- C$_{12}$H$_{11}$N$_5$O (space group P2$_1$): r²SCAN+rVV10 energy above the hull (EAH) 294 meV atom⁻¹, cohesive energy of the solid 4.99 eV per atom, calculated density 1.45 g/cm3
- C$_4$H$_6$Ag$_2$Mo$_4$N$_6$O$_{13}$ (space group P-1): r²SCAN+rVV10 modulus of elasticity in shear 15.7 GPa, elastic modulus 41.4 GPa, Poisson's coefficient ν 0.32, calculated density 3.95 g/cm3, bulk modulus B 32.2 GPa, universal anisotropy index (5G_V/G$_R$ + K$_V$/K$_R$ − 6) 4.5
- TbOsB2 (space group Pnma): DFT (r2SCAN) bulk modulus B$_0$ 216 GPa
- PdZn5 (space group P-62m): DFT (r2SCAN) cell volume per atom 13.9 Å³/atom
- Ca$_3$LaZn$_8$ (space group P3m1): DFT (r2SCAN) modulus of elasticity in shear 32.8 GPa, elastic modulus 82.3 GPa, Poisson's coefficient ν 0.25, calculated density 5.44 g/cm3, bulk modulus B 55.5 GPa, universal anisotropy index (5G_V/G$_R$ + K$_V$/K$_R$ − 6) 0.08
- Sc4Zn (space group I4/mmm): DFT (r2SCAN) nearest-neighbour Sc–Zn distance 2.89 Å, distance between nearest scandium atoms 3.28 Å
- MgVO2 (space group Fd-3m): hybrid DFT (HSE06) highest V on-site moment magnitude within atom-centered spheres 2.19 Bohr magnetons
- K$_2$HfCl$_2$F$_4$ (space group C2/m): DFT (r2SCAN) electron occupation of the 2p subshell per fluorine atom 5.6, occupied F 2p band centre relative to the VBM -2.25 eV